Formula, Space group, System, Method, Remark, Result, lab value
tetragonal K2Rb2OI2, I4/mmm, "Ba substitutional on K, growth conditions giving the lowest defect formation energy", r2SCAN+rVV10 with HSE06 band edges, further charges may be stable, defect formation energy E^f for a mid-gap Fermi level 0.37 eV, -
hexagonal AuMn4SiC2, P-6m2, gold-197 Mössbauer spectra, r2SCAN, -, nuclear quadrupole splitting of Au -1.37 mm/s; main component V_zz of the EFG tensor at Au -12.9 ×10²¹ V/m²; asymmetry parameter of the electric field gradient at Au 0.00, -
rhombohedral PtPdNi2Te6, R3, -, r2SCAN, -, main component V_zz of the EFG tensor at Pd 0.18 ×10²¹ V/m²; Pd quadrupolar coupling constant C_Q (absolute value) 2.89 MHz; highest zero-field quadrupole resonance frequency of the Pd nuclei 0.866 MHz; main component V_zz of the EFG tensor at Pt 3.30 ×10²¹ V/m²; asymmetry parameter of the electric field gradient at Pt 0.00, -
tetragonal AuHfGe2, P4/nmm, gold-197 Mössbauer spectra, r2SCAN, -, nuclear quadrupole splitting of Au 0.74 mm/s; main component V_zz of the EFG tensor at Au 6.99 ×10²¹ V/m²; asymmetry parameter of the electric field gradient at Au 0.00, -
tetragonal ZnCo5Hf4, P4/mmm, -, r2SCAN with spin–orbit coupling, -, magnetocrystalline anisotropy coefficient 2.34 MJ/m³; magnetocrystalline anisotropy energy 0.44 meV per magnetic atom; μ₀H_K 27 T; magnetic hardness parameter √(K/(μ₀M_s²)) 7.73; upper bound on (BH)_max 10 kJ/m³, -
tetragonal Rh2VTa, P4/mmm, -, r2SCAN with spin–orbit coupling, -, magnetocrystalline anisotropy coefficient 0.28 MJ/m³; magnetocrystalline anisotropy energy 0.10 meV per magnetic atom, -
a-Al0.7Si0.3N1.1/4H-SiC heterojunction, -, -, r2SCAN with hybrid band edges, a learned potential made the glass; this method missed its lab check, VBO (hole barrier) 0.107 eV, -
cubic Rb (rubidium), Im-3m, -, optB86b-vdW, -, compression modulus 3 GPa, "bulk modulus = 2.6 GPa (cubic, 298 K)"
cubic WN2 (tungsten dinitride), Fd-3m, Nb substitutional on W, HSE06, -, acceptor level (0/-1) above E_v 0.22 eV; acceptor level (0/-1) below E_c 1.15 eV, -
trigonal Cr6C2N, P-31m, -, r2SCAN with spin–orbit coupling, -, magnetocrystalline anisotropy coefficient 0.16 MJ/m³; magnetocrystalline anisotropy energy 0.016 meV per magnetic atom, -
triclinic AlSrSi5O2N7, P1, -, r2SCAN, -, "n for E ∥ (θ = 54° from z, φ = 87° from x) 1.879; n for E ∥ (θ = 51° from z, φ = −39° from x) 1.908", -
MoMnNi14, P4/mmm, -, r2SCAN with spin–orbit coupling, -, magnetocrystalline anisotropy coefficient 0.46 MJ/m³; magnetocrystalline anisotropy energy 0.039 meV per magnetic atom; μ₀H_K 1.5 T; magnetic hardness parameter √(K/(μ₀M_s²)) 1.00; upper bound on (BH)_max 116 kJ/m³, -
PtZn2, Cmcm, -, r2SCAN, -, main component V_zz of the EFG tensor at Pt 10.2 ×10²¹ V/m²; asymmetry parameter of the electric field gradient at Pt 0.93, -
tetragonal CuNi14Mn, P4/mmm, -, r2SCAN with spin–orbit coupling, -, magnetocrystalline anisotropy coefficient -0.27 MJ/m³; magnetocrystalline anisotropy energy -0.019 meV per magnetic atom, -
cubic ordered In0.75Ga0.25P, P-43m, native In interstitial, r2SCAN with HSE06 band edges, -, number of unpaired electrons per defect of charge +3 0.00; number of unpaired electrons per defect of charge +2 1; number of unpaired electrons per defect of charge +1 0.00, -
trigonal HgYTlF6, P312, -, r2SCAN, -, main component V_zz of the EFG tensor at Tl 1.15 ×10²¹ V/m²; main component V_zz of the EFG tensor at Hg 9.96 ×10²¹ V/m²; asymmetry parameter of the electric field gradient at Hg 0.00, -
Sc2MnRh9, P4/mmm, -, r2SCAN with spin–orbit coupling, -, orbital magnetic moment of scandium with spins along c -0.002 μ_B; orbital magnetic moment of manganese with spins along c 0.015 μ_B; Sc orbital moment for magnetization along the b axis -0.001 μ_B; Mn orbital moment for magnetization along the b axis 0.015 μ_B, -
D03 Co3Fe, -, -, r2SCAN, -, lowest plasmon frequency 15.49 eV; plasmonic quality factor −ε_1/ε_2 at 633 nm 0.12, -
tetragonal RuNiSc6, I4/mmm, -, r2SCAN, -, number of electrons per f.u. not assigned to any atom 0.21, -
triclinic AuYb3O6, P-1, gold-197 Mössbauer spectra, r2SCAN, -, nuclear quadrupole splitting of Au 1.40 mm/s; main component V_zz of the EFG tensor at Au 12.7 ×10²¹ V/m²; asymmetry parameter of the electric field gradient at Au 0.51, -
cubic Zn6Co, Fm-3m, -, r2SCAN, -, Curie point T_c 304 K; molecular-field ordering temperature 378 K; Weiss temperature θ_W 378 K; total magnon bandwidth W_mag 288 meV, -
orthorhombic FeMg2Na2H8, Pbam, temperature: 300 K, r2SCAN, -, anharmonic phonon line width in % of frequency (heat-capacity-weighted average) 3.3, -
Si (silicon), -, defect pair of a substitutional In atom and a substitutional Sn atom, r2SCAN, at or just beyond a band edge in HSE06, donor level (+1/0) above E_v -0.10 eV, -
orthorhombic BaTiO3(100)/hexagonal MoSe2(0001) interface, -, -, r2SCAN+rVV10, -, interfacial dipole energy 0.34 eV, -